According to r2SCAN, HfNF (space group P21/c, no. 14) has an energy of formation of -2.87 eV/atom.